According to DFT-r2SCAN, Sn2SiGe2 [R3m] has a unit cell dimension a of 4.229 Å, a cell length c of 52.23 Å, a crystal density of 5.059 g/cm^3, a mean distance to the closest neighbouring atom of 2.540 Å, a shortest Si–neighbor distance in the first coordination shell of 2.400 Å and a largest Si–ligand distance in the first coordination shell of 2.595 Å. At the DFT-HSE06 level, AlNa2H5 [P4/mmm] shows a unit cell dimension a of 5.357 Å, a cell length c of 3.395 Å, a crystal density of 1.329 g/cm^3 and a mean distance to the closest neighbouring atom of 1.928 Å. According to DFT-r2SCAN, Y4N3 [R-3m] (under an applied pressure of 16 GPa) has a unit cell dimension a of 3.373 Å, a cell length c of 33.11 Å, a crystal density of 6.073 g/cm^3, a mean distance to the closest neighbouring atom of 2.321 Å, a shortest N–neighbor distance in the first coordination shell of 2.291 Å and a largest N–ligand distance in the first coordination shell of 2.446 Å. At the r2SCAN+D3(BJ) level, In3B3N4P2 [Amm2] (under an applied pressure of 15 GPa) shows a unit cell dimension a of 4.796 Å, a cell parameter along the b axis of 2.805 Å, a cell length c of 21.99 Å, a crystal density of 5.555 g/cm^3, a mean distance to the closest neighbouring atom of 1.701 Å and a shortest N–neighbor distance in the first coordination shell of 1.364 Å. In experiments on BeS (cubic, F-43m), the density is 2.36 g/cm³ (298 K). According to HSE06+D3, BeS [P-3m1] has a unit cell dimension a of 3.443 Å, a cell length c of 6.145 Å, a crystal density of 2.162 g/cm^3 and a mean distance to the closest neighbouring atom of 2.076 Å. According to r2SCAN+rVV10, PtSnNbTe6 [R3] (-1% isotropic strain within the (0001) plane) has a unit cell dimension a of 7.126 Å, a cell length c of 17.81 Å, a crystal density of 7.455 g/cm^3, a mean distance to the closest neighbouring atom of 2.743 Å, a shortest Nb–neighbor distance in the first coordination shell of 2.765 Å and a largest Nb–ligand distance in the first coordination shell of 2.799 Å. According to DFT-r2SCAN, TiRuBi2O6 [C2/m] (under an applied pressure of 4 GPa) has a unit cell dimension a of 5.910 Å, a cell parameter along the b axis of 5.403 Å, a cell length c of 7.756 Å, a crystal density of 8.914 g/cm^3, a mean distance to the closest neighbouring atom of 2.026 Å and a shortest O–neighbor distance in the first coordination shell of 1.908 Å. At the DFT-r2SCAN level, Ag4HfSc3 [P4/mmm] shows a unit cell dimension a of 3.390 Å, a cell length c of 13.80 Å, a crystal density of 7.801 g/cm^3 and a mean distance to the closest neighbouring atom of 2.947 Å.